Formula  Space group  Case  Theory  Cell volume per atom [Å³/atom]
wurtzite aluminium phosphide  -  uniaxially strained by +3% along [11-20]  PBE  21.2
tetragonal ordered W$_{0.75}$Mo$_{0.25}$O$_{3}$  I4mm  ε$_{biax}$ = +0.75% in the (100) plane  PET-OMat-S (machine-learned potential)  14.5